First-principles data

r²SCAN run on an extra K atom in amorphous Si2N2O, charge +1, mean over cells (remark: not checked against measurements; a learned potential made the glass; the guest binds to a flaw of the glass in some cells) finished: E_m (10 Å, from lowest-energy site) = 5.16 eV
DD-PBE0 on r2SCAN geometries run on amorphous Hf2Si2O5N2 with one added Ru atom, charge +1, mean over cells (remark: not checked against measurements; a learned potential made the glass; an electronic state is unsure; a lower path may be missing) finished: E_m (10 Å, from lowest-energy site) = 2.65 eV
PBEsol on r2SCAN geometries run on amorphous Ta2O5 with one added K atom, charge +1, mean over cells (remark: not checked against measurements; a learned potential made the glass; a lower path may be missing) finished: E_m (10 Å, from lowest-energy site) = 2.43 eV
r²SCAN run on an extra Ag atom in amorphous SiO2, charge +1, mean over cells (remark: this method missed its lab check; a learned potential made the glass) finished: E_m (10 Å, from lowest-energy site) = 0.55 eV
PBEsol on r2SCAN geometries run on an extra Li atom in amorphous Zn2SiO4, charge +1, mean over cells (remark: not checked against measurements; a learned potential made the glass; a lower path may be missing) finished: E_m (10 Å, from lowest-energy site) = 1.06 eV
PBEsol on r2SCAN geometries run on interstitial Al atom in a-SiOₓ (x = 1.5), charge +1, mean over cells (remark: not checked against measurements; the glass is a bond-switching model) finished: E_m (10 Å, from lowest-energy site) = 1.72 eV
HSE06 on r2SCAN geometries run on an extra Cu atom in amorphous Ta3N5, charge +1, mean over cells (remark: not checked against measurements; a learned potential made the glass; a lower path may be missing) finished: E_m (10 Å, from lowest-energy site) = 1.90 eV
r²SCAN run on amorphous Ta3N5 with one added Ru atom, charge +2, mean over cells (remark: not checked against measurements; a learned potential made the glass) finished: E_m (10 Å, from lowest-energy site) = 3.17 eV